Calculated properties

A sheet of B2PN (+1.6% uniaxial strain along a shortest lattice vector) was studied in LAK (remark: doubtful: the differences between the cells may be largely numerical noise or rounding), where its electron band mass equals 0.60 m0.